zinc-doped GaSb with a dopant concentration of 10^19.95 cm⁻³, annealed at 400 °C after growth at 500 °C, an anion share of 0.7 and a hydrogen partial pressure of 10^−1 bar
functional: VASP (PBEsol with hybrid band edges)
decimal logarithm of the hole number density per cubic centimetre: 19.95
log₁₀ of the concentration of compensating charges in cm⁻³: 15.78
supersaturation of the dopant: -0.121 eV

Be-doped GaP (10^17 cm⁻³) grown at 1000 °C with an anion share of 0.65
functional: VASP (PBEsol with hybrid band edges)
decimal logarithm of the hole number density per cubic centimetre: 16.98
EA − EV: 0.0392 eV
supersaturation of the dopant: -1.16 eV

GaAs:Mg,O ([Mg] = 10^19 cm⁻³, [O] = 10^17.5 cm⁻³) grown at 550 °C with anion share 0.5
functional: VASP (PBEsol)
decimal logarithm of the hole number density per cubic centimetre: 18.99
log₁₀ of the concentration of compensating charges in cm⁻³: 13.24
supersaturation of the dopant: 1.15 eV

Si, doped with 10^20.4 cm⁻³ B, grown at 1200 °C
functional: VASP (PBEsol with hybrid band edges)
decimal logarithm of the hole number density per cubic centimetre: 20.40
EA − EV: 0.0274 eV
supersaturation of the dopant: 0.274 eV

Zn-doped GaAs (10^16.5 cm⁻³) grown at 800 °C with an anion share of 0.05
functional: VASP (PBEsol)
decimal logarithm of the hole number density per cubic centimetre: 17.18
log₁₀ of the concentration of compensating charges in cm⁻³: 12.37
supersaturation of the dopant: -1.10 eV

Nb-doped WS₂ (10^18.7 cm⁻³) grown at 900 °C with an anion share of 0.65
functional: VASP (PBEsol)
decimal logarithm of the hole number density per cubic centimetre: 18.12
supersaturation of the dopant: -1.03 eV

silicon containing 10^19.43 gallium atoms per cm³ and grown at 1100 °C
functional: HSE with exchange set by host (25% Si, 33% Ge)
decimal logarithm of the hole number density per cubic centimetre: 19.43
log₁₀ of the concentration of compensating charges in cm⁻³: 12.32
log₁₀ solid solubility (cm⁻³): 19.90
supersaturation of the dopant: -0.238 eV

aluminum-doped 4H-SiC with a doping concentration of 10^18.8 cm⁻³, grown at 1700 °C, an anion share of 0.9 and a hydrogen pressure of 10^−1 bar
functional: HSE06 defect energies in mass action
remark: hydrogen from H2 or its compound with the anion, whichever gives it the lower chemical potential
decimal logarithm of the hole number density per cubic centimetre: 17.65
log₁₀ of the concentration of compensating charges in cm⁻³: 14.05
log₁₀ solid solubility (cm⁻³): 19.63
supersaturation of the dopant: -0.604 eV

4H-SiC, doped with 10^17.55 cm⁻³ Al and 10^16.2 cm⁻³ Sn, grown at 1500 °C with anion share 0.8
functional: VASP (PBEsol with hybrid band edges)
decimal logarithm of the hole number density per cubic centimetre: 15.59
log₁₀ of the concentration of compensating charges in cm⁻³: 12.58
supersaturation of the dopant: 0.238 eV

GaSe:Mg,O ([Mg] = 10^16.6 cm⁻³, [O] = 10^16 cm⁻³) grown at 900 °C with anion share 1
functional: our DFT code (r2SCAN)
decimal logarithm of the hole number density per cubic centimetre: 16.36
log₁₀ of the concentration of compensating charges in cm⁻³: 14.01
supersaturation of the dopant: -0.0671 eV

GaSb grown at 700 °C with anion share 0.7, incorporating 10% GaAs and 10^20.23 beryllium atoms per cm³
functional: our DFT code (r2SCAN)
decimal logarithm of the hole number density per cubic centimetre: 20.23
EA − EV: 0.0110 eV
log₁₀ of the concentration of compensating charges in cm⁻³: 15.1
supersaturation of the dopant: -0.198 eV

MgTe with 45% ZnTe, doped with 10^17.35 cm⁻³ Li, grown at 700 °C with anion share 1
functional: our DFT code (r2SCAN)
decimal logarithm of the hole number density per cubic centimetre: 17.28
log₁₀ of the concentration of compensating charges in cm⁻³: 13.42
supersaturation of the dopant: -0.842 eV